Calculated properties

Formula; Space group; Case; Functional; Remark; Result
HgCd3S2Se2; P3m1; -1% biaxial strain in the (0001) plane; DFT-LDA; -; calculated band gap 0.00 eV
NiOCl; -; sheet, on the lattice of CrOCl; DFT (PBEsol); -; electronic DOS in a window of about ±0.2 eV centered on the Fermi energy 0.771 states/eV per atom
In₂AlAsSb₂; P3m1; +1.6% biaxial strain in the (0001) plane; DFT (PBEsol); -; strain component in the direction normal to (0001) -0.968 %
matlockite (PbFCl); P4/nmm; +3% biaxial strain in the (001) plane, other dimensions held; RPBE; -; electron effective mass 0.50 mₑ
ordered AlAs₀.₅P₀.₅; P-4m2; +1.5% uniaxial strain along [001]; DFT-LDA; -; "frequency of the lowest Γ-point optical mode (negative values denote imaginary frequencies) 116.4 cm^-1; ⟨ε∞⟩ 8.964"
MgPbZr₂S₆; Pmm2; +1% biaxial strain in the (100) plane; HSE06@PBE; doubtful: the cells may differ in a second way, such as a distortion that only some of them made, so their differences needn't come from the stated change; calculated band gap 2.51 eV
In2SbAsSeTe5; Pm; +1% biaxial strain in the (001) plane; PBE+D3(BJ); -; "longest center-to-vertex distance in the Te coordination polyhedron 3.104 Å; strain component in the direction normal to (001) -1.321 %"
BaLiTeF; P4/nmm; -; PBE+D3(BJ); -; electron effective mass 0.49 mₑ
GeSi₂O₆; C2; +1% biaxial strain in the (001) plane; DFT (PBEsol); -; electron effective mass 0.52 mₑ
PbSi4C4Sn; P3m1; +2.4% biaxial strain in the (0001) plane, other dimensions held; rev-vdW-DF2; -; "mean nearest-neighbour (NN) spacing 2.014 Å; minimum first-shell coordination distance d_min of Sn 2.105 Å; longest center-to-vertex distance in the Sn coordination polyhedron 2.222 Å"
YScInN₃; C2/m; -; r2SCAN meta-GGA; -; electron effective mass 0.44 mₑ
HfSSe; P2₁/m; -0.8% uniaxial strain along [001]; PBE+D3(BJ); -; "a-axis lattice constant 5.980 Å; b-axis length 3.666 Å; unit cell dimension c 6.273 Å; mass per unit volume 6.994 g/cm3; mean nearest-neighbour (NN) spacing 2.570 Å; minimum first-shell coordination distance d_min of Hf 2.529 Å"
Mg3ZnS4; Pm-3m; -; PET-OMat-S (machine-learned potential); without LO-TO splitting; highest-frequency Γ mode without LO–TO splitting 301 cm^-1
Ta₂HfSi₆; C222; -; PET-OMAD-S (machine-learned potential); without LO-TO splitting; highest-frequency Γ mode without LO–TO splitting 385 cm^-1
ordered Al₀.₅Ga₀.₅VSe₄; C2; +1.5% biaxial strain in the (001) plane; DFT (PBEsol); -; "longest center-to-vertex distance in the Se coordination polyhedron 2.430 Å; strain component in the direction normal to (001) -0.933 %"
Sr₂ZrRuO₆; I4/m; +2.4% uniaxial strain along [100]; DFT (PBEsol); -; "unit cell dimension c 8.043 Å; mass per unit volume 5.958 g/cm3; mean nearest-neighbour (NN) spacing 2.110 Å; minimum first-shell coordination distance d_min of Ru 1.967 Å; longest center-to-vertex distance in the Ru coordination polyhedron 1.983 Å; mean transverse normal strain -0.688 %"